The neutral O interstitial in Nb₈AsP₇ in No. 1 (32-atom cell) was studied in DFT-HSE06, where its calculated gap between the highest occupied and lowest unoccupied levels equals 0.000 eV.
YRuIrSi₂ in No. 119 was studied in DFT-PBEsol, where its density of states within about 0.4 eV of the Fermi energy equals 0.355 states/eV per atom.